| formula | functional | remark | Ti-C distance in the transition state (breaking bond) [Å] | magnitude of the transition state's imaginary frequency (rigid slab) [cm-1] | net Bader charge on the adsorbate in the transition state [e] | zero-point correction to the forward barrier [eV] |
|---|---|---|---|---|---|---|
| reaction Ti(cyclo[CCHCHCHCH])* → Ti* + cyclo[CCHCHCHCH]* on Si-terminated C49-TiSi2(021) (axes a < c < b) | rev-vdW-DF2 | - | 3.13 | 54 | -0.27 | -0.05 |
| cleavage of Ti(CH3)2Cl2* into Ti(CH3)Cl2* and CH3* on γ-TiAl(110) terminated by Al | rev-vdW-DF2 | - | 3.63 | 75 | -1.89 | -0.06 |
| Ti(C6H6)2* → Ti(C6H6)* + C6H6* on Al-terminated Al3Ti(110) | rev-vdW-DF2 | DFT didn't follow the whole path | 2.88 | 51 | 0.47 | 0.00 |